First-principles data

ferroelectric LiTaO3 (R3c)
functional: r²SCAN
ordinary refractive index: 2.148
index of refraction for c-polarized light: 2.157
measured: refractive index = 2.175 (at 550 nm, in the basal plane, 300 K), refractive index = 2.1115 (rhombohedral, at 2000 nm, along c)

Ga2GeO4 (#40), mobile holes (h⁺)
functional: HSE06+SOC
(S²σ/τ)_max at room temperature: 13 ×10¹⁰ W/(m K² s)
(S²σ/τ)_max at T = 600 K: 18 ×10¹⁰ W/(m K² s)
(S²σ/τ)_max at T = 900 K: 20 ×10¹⁰ W/(m K² s)